Simulation summary

1. diamond cubic silicon [Fd-3m, #227], point defect Sc_i, charge +2, spin 1/2, about C3v symmetry, nucleus: Si with 4 Si at 2.33 to 2.48 Å and 1 Sc at 2.49 Å, 2.49 Å from the atom with the most spin: hybrid DFT (HSE06) ∫(ρ↑ − ρ↓) dV over the atom's Voronoi cell 0.024 electrons, atomic s spin population ρs (PAW sphere) 0.006 electrons, integrated p spin density inside the atomic PAW sphere -0.005 electrons, d-projected spin magnetization within the atom's PAW sphere 0.008 electrons